When BiHg3S4Cl in P6_3mc is calculated with DFT-r2SCAN, the mass density is 6.92 g/cm^3, the energy relative to the most stable decomposition products is 56 meV per atom and the cohesive energy of the solid is 2.23 eV atom⁻¹.
We ran DFT-r2SCAN on LaC6 in P6/mmm and found that its mass density is 4.45 g/cm^3, its cohesive energy of the solid is 7.23 eV atom⁻¹ and its DOS at the Fermi level is 0.236 per eV per atom.
When BaMg2(AsO4)2 in R-3 is calculated with DFT-r2SCAN, the mass density is 4.55 g/cm^3, the energy relative to the most stable decomposition products is -21 meV per atom and the cohesive energy of the solid is 4.96 eV atom⁻¹.
When K2Al2Sb2O7 in R-3m is calculated with DFT-r2SCAN, the mass density is 3.50 g/cm^3, the energy relative to the most stable decomposition products is 25 meV per atom and the cohesive energy of the solid is 4.92 eV atom⁻¹.
When K2(BH4)Cl in P-4m2 is calculated with r²SCAN+rVV10, the mass density is 1.63 g/cm^3, the energy relative to the most stable decomposition products is 7 meV per atom and the cohesive energy of the solid is 3.26 eV atom⁻¹.
We ran r²SCAN+D4 on BiSbSe2S in P3m1 and found that its mass density is 6.23 g/cm^3.
We ran DFT-r2SCAN on ZrCd in P4/nmm and found that its mass density is 7.75 g/cm^3, its energy relative to the most stable decomposition products is 10 meV per atom, its cohesive energy of the solid is 3.51 eV atom⁻¹ and its DOS at the Fermi level is 0.70 per eV per atom.
When KIn2 in Imma is calculated with DFT-r2SCAN, the mass density is 4.66 g/cm^3, the energy relative to the most stable decomposition products is -4 meV per atom, the cohesive energy of the solid is 2.16 eV atom⁻¹ and the DOS at the Fermi level is 0.63 per eV per atom.
When Rb2PdTe2 in Immm is calculated with r²SCAN+rVV10, the mass density is 4.79 g/cm^3, the energy relative to the most stable decomposition products is 43 meV per atom and the cohesive energy of the solid is 3.12 eV atom⁻¹.
When ferroelectric caesium dihydrogen phosphate is calculated with DFT-r2SCAN, the mass density is 3.25 g/cm^3, the energy relative to the most stable decomposition products is -16 meV per atom and the cohesive energy of the solid is 4.48 eV atom⁻¹. As measured, CsH2PO4 (monoclinic, P21/m) has a density of 3.2 g/cm³.
When CaRhO3 in Cmcm is calculated with DFT-PBEsol, the mass density is 5.81 g/cm^3 and the DOS at the Fermi level is 0.35 per eV per atom.
When Ca3In2N4 in C2/m is calculated with DFT-r2SCAN, the mass density is 4.88 g/cm^3 and the cohesive energy of the solid is 4.01 eV atom⁻¹.
We ran r²SCAN+rVV10 on Li2IBr in Pna21 and found that its mass density is 3.26 g/cm^3, its energy relative to the most stable decomposition products is 11 meV per atom and its cohesive energy of the solid is 3.08 eV atom⁻¹.
We ran DFT-r2SCAN on LiSn in Pmma and found that its mass density is 5.07 g/cm^3, its energy relative to the most stable decomposition products is 16 meV per atom, its cohesive energy of the solid is 2.73 eV atom⁻¹ and its DOS at the Fermi level is 0.26 per eV per atom.
We ran DFT-r2SCAN on MgGeO2F2 in Cmmm and found that its mass density is 4.52 g/cm^3, its energy relative to the most stable decomposition products is 126 meV per atom and its cohesive energy of the solid is 4.87 eV atom⁻¹.
When PbGeSe2 in R-3m is calculated with r²SCAN+rVV10, the mass density is 7.18 g/cm^3, the energy relative to the most stable decomposition products is 68 meV per atom and the cohesive energy of the solid is 3.53 eV atom⁻¹.